Simulation summary

r2SCAN meta-GGA gives Na3Cd4F12 (sodium cadmium fluoride) [Im-3, No. 204] a states at the Fermi level per eV per atom of its element (Cd 4d) of 0.47 and a states at the Fermi level per eV per atom of its element (F 2p) of 0.47.

r2SCAN meta-GGA gives Ce3Pu2O9 (cerium plutonium oxide) [I-4m2, No. 119] a site moments (Pu) of 3.95 μB.